Calculated properties

TaV2MoO6 (No. 146) by r²SCAN+U -> field gradient Vzz (Ta) -3.86 ×10²¹ V/m², field gradient's asymmetry (Ta) 0.00, quadrupole coupling size (Ta) 296 MHz, highest NQR line (Ta) 63.5 MHz, field gradient Vzz (Mo) -1.61 ×10²¹ V/m², field gradient's asymmetry (Mo) 0.00
BaCu2AlSe4 (No. 23) by r²SCAN+rVV10 -> field gradient Vzz (Se) -18.9 ×10²¹ V/m², field gradient's asymmetry (Se) 0.66
FrSbO3 (R-3) by r²SCAN+rVV10 -> field gradient Vzz (Fr) -3.59 ×10²¹ V/m², field gradient's asymmetry (Fr) 0.00, field gradient Vzz (Sb) 1.98 ×10²¹ V/m², field gradient's asymmetry (Sb) 0.00, quadrupole coupling size (Sb) 26.0 MHz, highest NQR line (Sb) 7.80 MHz
WNi2 (No. 71) by DFT (r2SCAN) -> field gradient Vzz (W) -3.39 ×10²¹ V/m², field gradient's asymmetry (W) 0.03, field gradient Vzz (Ni) 2.83 ×10²¹ V/m², field gradient's asymmetry (Ni) 0.80, quadrupole coupling size (Ni) 11.1 MHz, highest NQR line (Ni) 6.09 MHz
FrRbCu2Te2 (No. 8) by r²SCAN+rVV10 -> field gradient Vzz (Fr) 7.90 ×10²¹ V/m², field gradient's asymmetry (Fr) 0.09, field gradient Vzz (Rb) 1.23 ×10²¹ V/m², field gradient's asymmetry (Rb) 0.52, quadrupole coupling size (Rb) 3.95 MHz, highest NQR line (Rb) 2.06 MHz
Sc8Ru2Zn (No. 44) by DFT (r2SCAN) -> field gradient Vzz (Ru) 9.51 ×10²¹ V/m², field gradient's asymmetry (Ru) 0.56, quadrupole coupling size (Ru) 106 MHz, highest NQR line (Ru) 30.1 MHz, field gradient Vzz (Zn) -2.92 ×10²¹ V/m², field gradient's asymmetry (Zn) 0.34
RhPtZn4Ge2 (P-6m2) by DFT (r2SCAN) -> field gradient Vzz (Rh) 0.95 ×10²¹ V/m², field gradient's asymmetry (Rh) 0.00
Sr4Rh (No. 65) by r²SCAN+rVV10 -> field gradient Vzz (Rh) -2.31 ×10²¹ V/m², field gradient's asymmetry (Rh) 0.74
ScZn2Si (No. 123) by DFT (r2SCAN) -> field gradient Vzz (Sc) 0.50 ×10²¹ V/m², field gradient's asymmetry (Sc) 0.00, quadrupole coupling size (Sc) 2.65 MHz, highest NQR line (Sc) 0.568 MHz, field gradient Vzz (Zn) 2.68 ×10²¹ V/m², field gradient's asymmetry (Zn) 0.72
LaAgZnF6 (P42nm) by DFT (r2SCAN) -> field gradient Vzz (Zn) 1.63 ×10²¹ V/m², field gradient's asymmetry (Zn) 0.42, quadrupole coupling size (Zn) 4.80 MHz, highest NQR line (Zn) 1.40 MHz
MgRh2Sb (No. 123) by DFT (r2SCAN) -> field gradient Vzz (Mg) -1.69 ×10²¹ V/m², field gradient's asymmetry (Mg) 0.00, quadrupole coupling size (Mg) 8.13 MHz, highest NQR line (Mg) 2.44 MHz, field gradient Vzz (Rh) -6.25 ×10²¹ V/m², field gradient's asymmetry (Rh) 0.30
Ag6CoF12 (P-1) by r²SCAN+U -> field gradient Vzz (Co) 18.8 ×10²¹ V/m², field gradient's asymmetry (Co) 0.36, quadrupole coupling size (Co) 191 MHz, highest NQR line (Co) 40.4 MHz